Simulation summary

Formula & Symmetry & Case & Functional & Remark & Result \\
\hline
KMgSbCl$_{6}$ & P312 & Sb-site Ge ($\mathrm{Ge_{Sb}}$), 25% Ge & DFT-HSE06 & - & calculated largest energy gap near the Fermi level 2.303 eV; calculated HOMO-LUMO energy gap ΔE$_{HL}$ 1.093 eV; cell spin magnetic moment 1 μB; maximum spin magnetic moment on a single atom 0.295 μB \\
CaRhSi & P4/nmm & (100) surface, 10.2 Å film & DFT-HSE06 & - & E$_{vac}$ − E$_{F}$ 3.4 eV \\
YPdAs & P31m & neutral vacant Pd site ($\mathrm{Va_{Pd}}$), 27-atom cell, from the pure elements & r2SCAN+D3(BJ)-ATM & - & defect formation energy 1.1 eV \\
LaGe5 & Immm & neutral La vacancy, 24-atom cell & DFT-PBEsol & - & density of states within about 0.4 eV of the Fermi energy 0.450 states/eV per atom \\
SrPd2Sb & Pnma & (100) surface, 7.8 Å film & HISS+SOC & - & density of states within about 0.2 eV of the Fermi energy 0.526 states/eV per atom \\
Sr$_{5}$CaZn$_{6}$ & Cmmm & - & PET-MAD-S 1.6 (machine-learned potential) & without LO-TO splitting & highest optical phonon frequency at Γ 152 cm^-1 \\
Sr$_{2}$MgZn & - & film, in (110) orientation,, about 8 Å thick, with In for the outermost Mg & DFT-HSE06 & - & E$_{vac}$ − E$_{F}$ 3.0 eV \\
AuSn$_{2}$Sb(11-20) surface & R-3m & 4.2 Å film & DFT (LDA) & - & E$_{vac}$ − E$_{F}$ 4.6 eV \\
Au$_{2}$In & Cmc2$_{1}$ & In-site Cd ($\mathrm{Cd_{In}}$), 1 in 12 & SevenNet-0 (machine-learned potential) & - & substitution energy 0.0 eV \\
Sc$_{6}$PtTe$_{2}$ & P31m & neutral vacant Te site ($\mathrm{Va_{Te}}$), 27-atom cell, from the pure elements & SevenNet-l3i5 (machine-learned potential) & - & defect formation energy 3.2 eV \\
FePd$_{8}$(110) surface & I4/mmm & 11.6 Å film & r2SCAN+rVV10 & - & density of states within about 0.2 eV of the Fermi energy 0.860 states/eV per atom; spin polarization near the Fermi level -40.59 %; maximum spin magnetic moment on a single atom 3.635 μB \\
Al$_{4}$Te$_{5}$S & Cm & - & DFT-r2SCAN & - & hole eff. mass (directional harmonic avg.) 0.404 m_0; mixing enthalpy with respect to I41md Al$_{2}$S$_{3}$ and I41md Al$_{2}$Te$_{3}$ -0.932 meV/atom \\
CaP$_{2}$O$_{4}$H$_{4}$ & C2/c & O-site N ($\mathrm{N_{O}}$) (2-fold site), 1 in 16 & DFT (LDA) & - & cell spin magnetic moment 1 μB; maximum spin magnetic moment on a single atom 0.776 μB \\
Zr5TiZn6 & Cmmm & neutral Ti-on-Zn antisite (next to 1 Ti, 6 Zn and 7 Zr), 36-atom cell, from the pure elements & PET-OMat-S (machine-learned potential) & - & defect formation energy 0.9 eV \\
TiV$_{3}$(100) surface & P4/nmm & 8.9 Å film & r2SCAN+rVV10 & - & E$_{vac}$ − E$_{F}$ 3.7 eV \\
CaInClBr$_{2}$ & Cmcm & - & DFT (LDA) & doubtful: it includes the strain energy of another functional's geometry & E$_{form}$ -1.8 eV per atom \\